DFT results

| Compound | Space group | Case | Method | Remark | Y 3d core-level shift with respect to Y_Al in the 0 charge state [eV] |
|---|---|---|---|---|---|
| wurtzite AlN | P63mc | defect pair of a Zn-for-Al substitution and an Y-for-Al substitution, charge -1, atom: Y with 5 N at 2.15 to 2.99 Å, part of the defect | PBEsol ΔSCF on r2SCAN geometries | such values missed their lab check, which had only other elements | -0.60 |